Calculated properties

Crystal, Case, Theory, Interatomic distance R(H-S) for the bond cleaved during the reaction [Å], Hydrogen-sulfur bond order from Mayer analysis for the bond that the reaction breaks, Interatomic distance R(Si-O) for the bond cleaved during the reaction [Å], Silicon-oxygen bond order from Mayer analysis for the bond that the reaction breaks, r(H–O) for the bond made in the reaction [Å], Hydrogen-oxygen bond order from Mayer analysis for the bond that the reaction forms
pre-reactive complex in the gas-phase reaction of CH3CH2SH with Si(OH)(OSiH3)3 to give H2O and Si(OSiH3)3(SCH2CH3), singlet; second reactant: a molecular model of a lone silanol; surface modeled: silica, ωB97X-D3(BJ), 1.34, 0.97, 1.63, 1.33, 3.91, 0.00